Computed values

According to r2SCAN, of the electrons alone, at long wavelengths, F6 K2 Sn1 (No. 164) has a refractive index of 1.435 and a birefringence of 0.012.